Computed values

compound; symmetry; system; method; remark; result
Cs2MgCd2Te4; Ibam; (001) facet; r2SCAN+rVV10; may be polar; surface energy 0.74 J/m2
GaSbSe; Pbam; -; the study of doping limits (r2SCAN+rVV10, against HSE06's band edges); -; "p-type doping limit above the valence-band top 0.02 eV; n-type doping limit below the conduction-band bottom 0.33 eV"
calcite-type InBO3; -; -; r²SCAN; -; "density 5.49 g/cm³; energy above competing phases -90 meV/atom; cohesive energy 5.71 eV/atom"
InAlS3; P6_1; Be substitutional on Al; the study of a defect (r2SCAN, along one configuration coordinate); -; "room-temperature width of the acceptor's emission band 0.46 eV; defect's Huang-Rhys factor 16.8"
CsB2C4N; Amm2; (100) facet; r2SCAN+rVV10; -; surface energy 0.35 J/m2
MoBeSi; Pnma; -; r²SCAN; -; bulk modulus 199 GPa
La12PdBi6Se5; C2/m; -; r2SCAN+rVV10; -; net moment 0.00 μB/atom
Na7O2(PO4); Cm; (111) facet; PBEsol; -; surface energy 0.37 J/m2
ThZnAsN; P4/nmm; -; r2SCANh; -; volume 18.9 Å³/atom
Mg3W2O10; C2/c; -; r2SCAN+U; -; "largest atomic moment 0.81 μB; magnetisation 0.00 T; lead of parallel spins over the best other order -1 meV per magnetic atom"
λ-SmBO3; -; (011) facet; r²SCAN; -; surface energy 0.94 J/m2
Na4CuSc2In3ZrS12; P2/m; -; r2SCAN+rVV10; -; "density 3.78 g/cm³; energy above competing phases 25 meV/atom; cohesive energy 4.37 eV/atom"